Calculated properties

ThCoGe (Pnma) | r²SCAN | B0: 96 GPa